{"formula": "orthorhombic Ti₃O₄F", "sg": "Immm", "xc": "r2SCAN", "E_form [eV per atom]": -3.2}
{"formula": "cubic Co₃Pt(110) surface", "sg": "Pm3̄m", "xc": "r2SCAN", "specific surface energy [J m-2]": 2.4}
{"formula": "triclinic VW₂Se₂S₂", "sg": "P1̄", "xc": "r²SCAN+rVV10", "remark": "without LO-TO splitting", "highest-frequency Γ mode without LO–TO splitting [cm^-1]": 345}
{"formula": "monoclinic ZrSn₃O₈", "sg": "P2/m", "xc": "r2SCAN", "density [g cm⁻³]": 6.47, "energy relative to competing phases [meV/atom]": 20, "cohesive energy (E_coh) [eV per atom]": 5.50}